r2SCAN run on Zn9Ni8Y2 in R-3m finished: calculated density = 7.90 g cm⁻³, signed distance to the hull of all other phases (positive above) = 80 meV/atom, crystal binding energy relative to isolated atoms = 3.35 eV/atom, DOS at E_F = 0.59 per eV per atom
r2SCAN run on In2LiCsBr6 in F-43m finished: calculated density = 4.46 g cm⁻³, signed distance to the hull of all other phases (positive above) = 44 meV/atom, crystal binding energy relative to isolated atoms = 2.82 eV/atom
r2SCAN+rVV10 run on UMnO4 in R-3m finished: calculated density = 8.46 g cm⁻³, signed distance to the hull of all other phases (positive above) = 78 meV/atom, crystal binding energy relative to isolated atoms = 6.35 eV/atom [observed: UMnO4 (Imma): density 7.57 g/cm³ (X-ray density)]
r2SCAN+U run on PbMnTeO6 in P312 finished: calculated density = 6.57 g cm⁻³, signed distance to the hull of all other phases (positive above) = -54 meV/atom [observed: PbMnTeO6 (kuranakhite): density 6.7 g/cm³ (X-ray density)]